DFT results

compound, space group, case, method, result
Heusler Rh2CuSn, Fm-3m, "(111) surface, ending in half a plane of Cu over Rh", r2SCAN, outward relaxation of surface Cu atoms relative to the slab center -0.20 Å
Na2Cu2ZrS4, C2/m, "(20-1) surface, ending in Cu over Na", r2SCAN, outward relaxation of surface Cu atoms relative to the slab center -0.39 Å
Al2Ru(101) surface, I4/mmm, "top layer Al, then Ru", r2SCAN, outward relaxation of surface Al atoms relative to the slab center -0.09 Å
Sn2Sr3O7(111) surface, Cmcm, "top layer a half layer of Sr, then O", r2SCAN, outward relaxation of surface Sr atoms relative to the slab center -0.30 Å
LiRbO(001) surface, Pnma, "top layer Rb, then O", r2SCAN, outward relaxation of surface Rb atoms relative to the slab center -0.17 Å
CaPdIn, Pnma, "(101) surface, ending in CaPd over Ca", r2SCAN, outward relaxation of surface Ca atoms relative to the slab center -0.02 Å; outward relaxation of surface Pd atoms relative to the slab center -0.19 Å
rock-salt TaC, Fm-3m, "(110) surface, ending in TaC over TaC", r2SCAN, outward relaxation of surface Ta atoms relative to the slab center -0.18 Å; outward relaxation of surface C atoms relative to the slab center 0.01 Å
SnSr3S4(101) surface, I4/mmm, "top layer a half layer of SnS, then SrS", r²SCAN+rVV10, outward relaxation of surface Sn atoms relative to the slab center -0.17 Å; outward relaxation of surface S atoms relative to the slab center -0.04 Å
BeAlSiO4(OH), P21/c, "(001) surface, ending in H over O", r2SCAN, outward relaxation of surface H atoms relative to the slab center 0.20 Å
CoMoP(100) surface, Pnma, "top layer Mo, then Co", r2SCAN, outward relaxation of surface Mo atoms relative to the slab center -0.28 Å
RhBaN(101) surface, P42/mmc, "top layer a half layer of Rh, then Ba", r2SCAN, outward relaxation of surface Rh atoms relative to the slab center -0.21 Å
RbO3, P21/c, "(010) surface, ending in O over O and Rb2O2", r2SCAN, outward relaxation of surface O atoms relative to the slab center -0.04 Å